Crystal & Case & Method & Remark & Result \\
\hline
Si$_{0.5}$Ge$_{0.5}$(100) with Si–OH and Ge–H on every dimer, alternating between the two sides of the row & etch step (*Ge)2(*GeH)Si(OH) + HF(g) + HF(g) → (*Ge)2(*GeH)SiF + HF(g) + H2O(g) (HF replacing OH, with a second HF as the proton's relay), Si site with initial bond lengths Si-O 1.66 Å and Si-Ge 2.39, 2.39, 2.46 Å, breaking the 1.66 Å bond, 1.22 nm² cell & r2SCAN+rVV10 & one random arrangement of the alloy & change in the cell's outward dipole (at the transition state, from the surface before the step) -0.15 e Å; Hirshfeld charge of the reacting Si atom (at the transition state) 0.19 e; Hirshfeld charge of the reacting O atom (at the transition state) -0.15 e; change in the cell's outward dipole (after the step, with any gaseous product gone, from the surface before the step) -0.15 e Å \\
(101)-oriented α-cristobalite SiO$_2$ with 4.9 single surface silanol groups per square nanometer & etch step (*O)3Si(CF3) + HF(g) + H2O(g) → (*O)2SiF(CF3) + *OH + H2O(g) (HF breaking the Si-O back bond, with H2O as the proton's relay), computational cell spanning 1.63 nm² in the surface plane & r2SCAN+rVV10 & the saddle may be that of another motion & change in the cell's outward dipole (at the transition state, from the surface before the step) 0.52 e Å \\